Computed values

YRh4Ga2Al (R-3m), neutral Rh-on-Ga antisite, 32-atom cell, from the pure elements by SevenNet-l3i5 (machine-learned potential) → formation energy 1.51 eV